Computed values

reaction Sc(MeCp)3(g) + SiH3CH3(g) → ScSi(s) + 3 cyclo[C(CH2)CHCHCHCH](g) + 5/2 H2(g) + CH4(g) by optB88-vdW//rev-vdW-DF2 (remark: this method missed its lab check, putting depositions too far uphill) → ZPE-uncorrected reaction energy (electronic energies only) 5.25 eV, free energy change of the reaction at 200 °C, 1 bar of each gas 1.88 eV, free energy change of the reaction at 300 °C, 1 bar of each gas 1.28 eV, free energy change of the reaction at 400 °C, 1 bar of each gas 0.68 eV
a-SiO2 (4.1 OH/nm²), band of the Si-O stretch of OH bonded to Si (the higher in wavenumber of 2 such; one mode per cell) at the reacting site before the step O-H* + O-HfCl3* → (O)2HfCl2* + HCl (earlier: HfCl4 binds at O-H and loses Cl as HCl), supercell cross-section 1.5 nm² by PBEsol (remark: not checked against measurements; one small patch, and a learned potential made the glass) → IR intensity per cell with the field normal to the surface 11 km/mol
gaseous SnOBr2, name: dibromooxotin by binary-encounter-Bethe (BEB) theory on G0W0 levels//ωB97X-D3(BJ) (remark: not checked against measurements) → total electron ionization cross section at 12 eV 0.400 Å², total electron ionization cross section at 15 eV 2.51 Å², total electron ionization cross section at 20 eV 5.91 Å², total electron ionization cross section at 30 eV 10.1 Å², total electron ionization cross section at 50 eV 13.1 Å², total electron ionization cross section at 70 eV 13.4 Å²
alpha-AlF3 (01-12), 6-fold coordinated site, ligand transfer F* + SiBr4 → Br* + SiFBr3, which hands Br to a top Al atom (originally bonded to 6 F), 1.92 nm^2 surface supercell by HSE06-D3(BJ)//r²SCAN+rVV10 (remark: not checked against measurements) → most strongly bound state energy found, relative to the isolated reactants -1.32 eV, reaction energy from the deepest bound state found to the separated products 1.16 eV
bare Mo(110), band of the Si-H stretch of SiH bonded to four Mo (one mode per cell) at the reacting site after the step SiH3* → SiH2* + H* (earlier: SiH4 dissociates at its bond to H), 1.1 nm² cell by rev-vdW-DF2 (remark: the product may have lower forms) → average length of the stretching bonds 1.499 Å
ordered Mg0.125Zn0.875Se (F-43m, #216), Sn_Mg, ordered alloy by r2SCAN → nearest-neighbour Sn–Se distance, charge state 0 2.78 Å, Sn off-site displacement, q = 0 0.66 Å
a bilayer of GaSe-type In2SSe (S-In-In-Se from the bottom) on GaSe-type In2SSe (Se-In-In-S from the bottom) in AbbA CbbC stacking, sites lettered from the bottom, anions in capitals by HSE06 on r²SCAN+rVV10 geometries (remark: not checked against measurements) → VBM relative to the vacuum level above (at 0.11 of the way from Γ to K) -6.311 eV, layer 1 character of the valence-band maximum (bottom layer = 1) 50 %, layer 2 character of the valence-band maximum (bottom layer = 1) 50 %, CBM energy at the Γ point referenced to the top-surface vacuum level -4.249 eV, projected weight of the lowest-energy conduction band state on layer 1 from the bottom 50 %, projected weight of the lowest-energy conduction band state on layer 2 from the bottom 50 %
MoCl5⁺ + NiPr2 + 2e⁻ channel in electron ionization of gas-phase MoCl5(NiPr2) by B2GP-PLYP-D3(BJ)//ωB97X-D3(BJ) (remark: not checked against measurements) → reaction threshold energy from thermochemistry at 0 K 10.06 eV
aqueous-phase ligand substitution step [SiO2(OH)2]²⁻ + C6H6O3 ⇄ [SiO2(C6H5O3)(OH)]²⁻ + H2O, ligand, in any protonation state: maltolate by PBE0-D3(BJ)/SMD//B3LYP-D4 with no outer waters (remark: not checked against measurements, and ωB97M-V/SMD's mean absolute error on binding constants is 9.3 log units) → decadic logarithm of Keq at 25 °C -2.4
ZrB2 (P6/mmm), Be on Zr's site by RPBE on r²SCAN geometries (remark: not checked against measurements; may not be converged with the cell's size) → solution energy of Be relative to bulk Be and bulk Zr 4.25 eV
an O vacancy in amorphous In-Ga-Zn oxide (In:Ga:Zn = 2:1:2), 161-atom sample no. 6 by HSE06 (relaxed in HSE06) + transition-state theory with r²SCAN prefactors (remark: a learned potential made the glass; not checked against measurements; corrected for the glass's own relaxation) → log10 of the Arrhenius prefactor of the diffusivity in cm²/s for charge +2 between 100 and 400 °C -2.1
TiSi2 (Cmcm, #63), Ta diffusion via vacancies, replacing titanium, paired with a titanium vacancy, with a < c < b by PBEsol on r²SCAN geometries (remark: not checked against measurements) → Eb(solute–vacancy), with Eb > 0 for attraction 0.16 eV
Os (P63/mmc), Ir on Os's site by PBEsol on r²SCAN geometries (remark: not checked against measurements) → solution energy of Ir relative to bulk Ir -0.04 eV
amorphous In-Ga oxide (In:Ga = 1:2), O atom (bonded to 2 In and 1 Ga; 2.78 Å from the defect) at an O vacancy (charge +2; the missing O was bonded to 3 In and 1 Ga; nearest metals Ga at 2.3 Å, In at 2.3 Å, In at 2.4 Å, In at 2.7 Å and Ga at 2.9 Å) by HSE06 on r²SCAN geometries (remark: such values missed their lab check; a learned potential made the glass) → ¹⁷O NMR quadrupolar coupling parameter C_Q 6.56 MHz
crystalline SrF2 (Fm-3m), etch reaction SrF2(s) + HBr(g) → SrFBr(g) + HF(g) by RPBE//r²SCAN+rVV10 (remark: only r2SCAN+rVV10 has a lab check's verdict) → overall reaction energy, normalised to the number of atoms removed 2.91 eV
clean bixbyite In2O3(111) surface, etch step ClF3(g) → ClF2 (on 1 In and 1 O) + F (on 2 In) (ClF3 breaking its Cl-F bond), supercell cross-section 1.78 nm² by r²SCAN+rVV10 → ZPE correction to the activation energy from the adsorbed state -0.01 eV, ZPE correction to the transition-state energy relative to the separated reactants 0.01 eV, zero-point contribution to the adsorption energy of the reactant 0.01 eV, vibrational zero-point correction to the product energy with respect to the infinitely separated reactants 0.02 eV
HfO2 (Pca21), Mg on Hf's site next to Ta on Hf's site, charge 0, spin 1/2, about C1 symmetry, nucleus: Ta with 7 O at 1.86 to 2.22 Å, part of the defect, 3.49 Å from the atom with the most spin by r²SCAN on HSE06 geometries (remark: transition-metal guests' couplings missed their lab check; this charge is never the stable one; the electron may be partly the host's own; the isotropic part lacks core polarization; in a test radical the isotropic part was over 25% off the all-electron value) → ¹⁸¹Ta anisotropic hyperfine parameter b (A∥ = a + 2b) 0.10 MHz
TiSi (Pnma, #62), Mo diffusion via vacancies, on the Ti site, paired with a V_Ti, axes b < c < a by PBEsol on r²SCAN geometries (remark: not checked against measurements; activation energies built on it missed their lab check) → diffusion barrier along [010] 3.92 eV, upper-bound activation energy for migration in three dimensions 4.14 eV, E_saddle,max (solute hops) − E_min (solute–vacancy pair) 3.92 eV
GaAlAs2:C (P-4m2, [C] = 6.8×10²⁰ cm⁻³, 3.12% of As sites), ordered alloy, neutral dopants in a periodic supercell, undoped r2SCAN lattice parameters, without SOC by LAK on r²SCAN geometries (remark: the same calculation in HSE06 missed its lab check) → rigid-band optical effective mass of the undoped host along the c axis at the same hole density 0.498 m_0, Drude optical mass transverse to c for the rigid valence bands of the undoped host with the same number of holes 0.499 m_0
adsorbate-free β-phase Ga2O3(010), ordered monolayer of the thiol C4H10S (R-SH → RS* + H*, R = butyl, H* on a surface anion) by optB88-vdW on rev-vdW-DF2 geometries (remark: this kind of calculation missed its lab check) → most stable coverage by energy per molecule (among 1.46, 2.91 and 4.37) 1.46 molecules/nm²
amorphous InGaO_x (In/Ga = 1/5), Ga atom (neighbours O at 1.86, 1.91, 2.06 and 2.12 Å; H at 1.58 Å; nearest metal Ga at 3.17 Å; 1.58 Å from the defect) at an O vacancy holding one H (charge -1; as H on metal; the missing O was bonded to 3 Ga; nearest metals Ga at 1.6 Å, Ga at 1.8 Å, Ga at 2.5 Å, Ga at 3.4 Å and Ga at 3.6 Å) by r2SCAN (remark: not checked against measurements; a learned potential made the glass; metals trap two of the electrons, and in HSE06 such forms are almost never as stable as charge +1; without the cell's charged background, about 0.2 eV higher per unit of positive charge; with the core hole its sign may differ) → Ga 1s binding energy shift in the initial-state approximation, relative to the Ga mean in the pristine film 0.33 eV, Ga 1s BE shift (initial state only, same atom, defective minus pristine) -0.04 eV
Al2La (Fd-3m, #227), randomly distributed Al_La substitutional defects, concentration 18% on the lanthanum sublattice, 5.9 per 100 sites overall, frozen ions, orientationally averaged by PBEsol + Kubo-Greenwood → residual resistivity ρ0 91.7 uOhm cm, residual electrical resistivity normalized by defect concentration 16 μΩ cm per % of sites
gas-phase formation of Sn(CH3O)3Cl and HCl from Sn(CH3O)2Cl2 and CH3OH by protonolysis by ωB97M-V//ωB97X-D3(BJ) (remark: this method missed its lab check on activation energies; the saddle lies below the separated products) → activation enthalpy ΔH‡ at 298 K for the singlet pathway from isolated reactants 39.2 kJ mol⁻¹
GaN, Si_Ga–N_i center, energetically preferred configuration in each charge state by HSE06 (remark: not checked against measurements) → thermodynamic transition level ε(+1/0) relative to the valence band maximum at a hydrostatic volumetric strain of -1.5% 1.778 eV, thermodynamic transition level ε(+1/0) relative to the valence band maximum at a hydrostatic volumetric strain of +1.5% 1.796 eV, thermodynamic transition level ε(+1/0) relative to the valence band maximum under -2% biaxial strain in the (001) plane 1.624 eV, thermodynamic transition level ε(+1/0) relative to the valence band maximum under +2% biaxial strain in the (001) plane 1.643 eV, (+1/0) charge transition level above the VBM at -1% strain under uniaxial stress along [100], most favorable defect orientation 1.733 eV, (+1/0) charge transition level above the VBM at +1% strain under uniaxial stress along [100], most favorable defect orientation 1.759 eV
amorphous InZnO_x (In/Zn = 2/1), In atom (neighbours O at 2.03, 2.10 and 2.14 Å; nearest metal In at 3.08 Å; 2.28 Å from the defect) with the most spin in its sphere at an O vacancy holding one H (charge 0; as H on metal; the missing O was bonded to 3 In; nearest metals In at 1.8 Å, In at 2.3 Å, In at 2.3 Å, Zn at 3.1 Å and In at 3.5 Å) by LAK on r²SCAN geometries (remark: not checked against measurements; a learned potential made the glass; it may ionize in a larger cell; the isotropic part lacks core polarization; this form is never the stable one in HSE06) → ¹¹⁵In Fermi contact hyperfine coupling 2373 MHz, principal ¹¹⁵In hyperfine coupling constant of least magnitude 2298 MHz, ¹¹⁵In HFCC (intermediate-magnitude principal component) 2300 MHz, ¹¹⁵In hyperfine interaction along the principal axis of strongest coupling 2522 MHz
reaction SiCH3* → CH3* + Si* on Si-terminated TaSi2(10-12) precovered with 11.8 Si per nm², cell cross-section 1.53 nm^2 by optB88-vdW//rev-vdW-DF2 (remark: the same calculation in rev-vdW-DF2 missed its lab check on clean surfaces' barriers; the barrier may be too high, as the path starts above the reactants' lowest state) → coverage-induced shift of the transition-state energy from its clean-surface value, both relative to the gas phase 0.49 eV
hydroxylated anatase TiO2(001), with 4.7 terminal OH per nm², reaction O-H* + (O)2Ti(NMe2)2* → (O)3Ti(NMe2)* + HNMe2 (later ligand exchange; following O-H* + Ti(NMe2)4 → O-Ti(NMe2)3* + HNMe2 and then O-H* + O-Ti(NMe2)3* → (O)2Ti(NMe2)2* + HNMe2; the grafted Ti is bonded to two O of the surface), 1.28 nm² cell by RPBE//r²SCAN+rVV10 (remark: r2SCAN+rVV10 missed its lab check on barriers; a lower path may exist; other bonds change too; the proton has already passed before the step; the starting fragment isn't quite the equation's) → reverse activation energy from the adsorbed products 1.10 eV, overall barrier height, largest energy difference between any state and a later, higher one, counting desorption 0.77 eV
amorphous InZnO_x (In/Zn = 1/3), Zn atom (bonded to 4 O; 3.81 Å from the defect) at an O vacancy (charge +2; the missing O was bonded to 1 In and 3 Zn; nearest metals Zn at 2.4 Å, In at 2.4 Å, Zn at 2.5 Å, Zn at 2.7 Å and Zn at 2.9 Å) by LAK on r²SCAN geometries (remark: such values missed their lab check; a learned potential made the glass; the sign means little, as η is near 1) → ⁶⁷Zn NMR quadrupolar coupling parameter C_Q -15.5 MHz
RhF6 adsorbed on Si-terminated MnP-type RhSi(011) (axes b < a < c) precovered with 3.8 N(CH3)2 per nm², cell cross-section 1.58 nm^2 by r²SCAN+rVV10//rev-vdW-DF2 (remark: the same calculation in rev-vdW-DF2 missed its lab check on clean surfaces; the layer rearranges into a higher form than its reference, and a lower one may exist) → adsorption energy E_ads (negative = bound) -7.48 eV
amorphous InGaZnO_x (In/Ga/Zn molar ratio 5/1/6), O atom (of a hydroxyl; neighbours Zn at 2.04 Å (which has 4 O), Zn at 2.22 Å (5 O), In at 2.52 Å (6 O); H at 0.970 Å; 0.97 Å from the defect) at interstitial H (charge +1; as a hydroxyl; nearest metals Zn at 2.4 Å, Ga at 2.6 Å, Zn at 2.6 Å, Zn at 2.7 Å and In at 2.8 Å) by HSE06 on r²SCAN geometries (remark: such values missed their lab check; a learned potential made the glass) → ¹⁷O NMR quadrupolar coupling parameter C_Q -6.29 MHz, electric field gradient asymmetry parameter 0.43
C-type Y2O3, Ca_Y, 8a site, CN = 6 (O), d_avg = 2.28 Å by DD-RSH-CAM (remark: the host's gap may be too wide; set by a bond between the host's own atoms, which hardly bind the guest; this method missed its lab check) → (2+/+) defect level above the top of the valence band 0.98 eV, (2+/+) defect level below the bottom of the conduction band 6.10 eV
Si2N2O (Cmc2_1, #36), C_N–P_Si center, charge +1, spin 1/2, about C1 symmetry, nucleus: O with 1 P at 1.56 Å and 1 Si at 1.69 Å, 2.63 Å from the atom with the most spin by PBEsol on HSE06 geometries → ¹⁷O isotropic hyperfine coupling constant -22.2 MHz, axial component of the ¹⁷O hyperfine tensor, (A∥ − A_iso)/2 -6.00 MHz, nuclear quadrupole coupling constant of ¹⁷O -6.87 MHz, N↑ − N↓ in the atom's Voronoi cell 0.037 electrons